DFT results

Within r2SCAN, cubic BaO3Tc in Pm-3m is found to have a volume of 13 Å³ per atom.